First-principles data

When a Ru3Ta/a-HfO2 stack is calculated with r²SCAN (remark: a learned potential made the glass), the work function of the parted electrode is 4.339 eV and the unrelaxed work of separation is 2.501 J/m².